compound  space group  system  theory  substitution energy [eV]
TaSn<sub>3</sub>S<sub>4</sub>Se<sub>4</sub>  P2/m  Te at the S position (TeS) (next to 2 Sn and 1 Ta), substituted fraction x = 1/8  optB88-vdW  1.0
In<sub>2</sub>Al<sub>3</sub>P<sub>2</sub>As<sub>3</sub>  Cm  Hg at the Al position (HgAl) (next to 1 As and 3 P), substituted fraction x = 1/15  r2SCAN  2.3